Computed values

| formula | case | theory | remark | result |
|---|---|---|---|---|
| hydroxylated (-111) surface of monoclinic HfO2 with 2.3 terminal and 2.3 bridging OH groups per nm² | N atom (bonded to 2 C and Al, and to Hf of the surface; one of 2 alike) of intact adsorbed Al(NMe2)3, coverage 0.76 per nm² | HSE06 ΔSCF on r²SCAN+rVV10 geometries | its lab check passed, but had no case like this | N 1s BE (vs. E_vac of the adsorbate-free surface, one-point calibration to experiment) 403.03 eV |
| β-Si3N4(0001) surface with 6.0 NH2 and 6.0 NH groups per nm² | surface N atom (bonded to H and Si, and to N of the adsorbate; level with the adsorbate-free surface's top heavy atom) beside reacted atomic N (turned into NH (with H from the slab, on N)), coverage 0.67 per nm² | HSE06 ΔSCF on r²SCAN+rVV10 geometries | its lab check passed, but had no case like this; other products may be lower | N 1s BE (vs. E_vac of the adsorbate-free surface, one-point calibration to experiment) 403.33 eV; ΔBE(N 1s) vs. the substrate peak 2.89 eV |